single Zr adatom at a close-packed step on the Au(100) surface by transition-state theory on r2SCAN+rVV10 (remark: this method missed its lab check on barriers; the search for paths was incomplete; a lower route may have been missed; the adatom is metastable, as it's lower once it enters or rearranges the surface; a saddle lies slightly off the traced path; the prefactor is assumed, and may be tenfold off) -> rate per path of hopping along the step's foot (25 °C) 7.8e+07 s⁻¹, rate per path of hopping along the step's foot (100 °C) 9.4e+08 s⁻¹, rate per path of hopping along the step's foot (250 °C) 1.8e+10 s⁻¹, rate per path of hopping along the step's foot (400 °C) 9.5e+10 s⁻¹